{"formula": "tetragonal PtNiFe₂N", "sg": "P4/mmm", "xc": "r2SCAN", "Fermi-level DOS including spin-orbit effects [per eV per atom]": 0.53, "SOC-corrected cohesive energy [eV/atom]": 4.95}
{"formula": "monoclinic InBi₄S₇", "sg": "Cm", "xc": "r²SCAN+rVV10", "C44 [GPa]": 7.6, "C55 [GPa]": 12.9, "C66 [GPa]": 21.7, "C15 [GPa]": 5.8, "C25 [GPa]": 10.7, "C35 [GPa]": 3.7}